DFT results

compound & symmetry & theory & result \\
\hline
Ba2HoTaO6 & Fm-3m, No. 225 & DFT (r2SCAN) & bulk modulus K 156 GPa \\
Ti3MnPd4 & P4/mmm, No. 123 & DFT (r2SCAN) & cell volume per atom 15.3 Å3/atom \\
KPaNb2O8 & P-3m1, No. 164 & DFT (r2SCAN) & Nb-site V_zz -1.27 ×10²¹ V/m²; asymmetry parameter of the electric field gradient at Nb 0.00; magnitude of C_Q(Nb) 9.85 MHz; max. NQR freq. (Nb) 1.64 MHz \\
MgMn3(P2O7)2 & P21/c & hybrid DFT (HSE06) & calculated lowest direct bandgap 4.99 eV \\